First-principles data

| Formula | System | Theory | Remark | Shortest Ir–Ir bond [angstrom] | d_max(Ir–Ir) [angstrom] | Bond length between surface Ir and adsorbate S [angstrom] |
|---|---|---|---|---|---|---|
| bare (111)-oriented iridium surface | surface Ir atom (bonded to 9 Ir, and to S of the adsorbate; 0.1 Å above the adsorbate-free surface's top heavy atom; one of 3 alike) beside reacted COS (split into CO (on Ir) and S (on Ir)), surface coverage 0.98 nm⁻² | r²SCAN+rVV10 | other products may be lower | 2.68 | 2.80 | 2.30 |